Simulation summary

r2SCAN meta-GGA predicts that an H atom (neighbours In at 1.86 Å (which has 5 O), In at 2.36 Å (5 O); nearest O at 2.73 and 2.75 Å) at an O vacancy holding one H (charge +1; as H on metal; the missing O was bonded to 3 In and 1 Ga; nearest metals In at 2.0 Å, In at 2.4 Å, Ga at 2.5 Å, In at 2.6 Å and In at 2.8 Å) in amorphous In-Ga oxide (In:Ga = 3:1) (remark: such values missed their lab check, which had only other elements; a learned potential made the glass; includes a lasting rearrangement of the glass) has a quadrupole coupling C_Q of ²H of 0.034 MHz and a field-gradient asymmetry η of 0.18.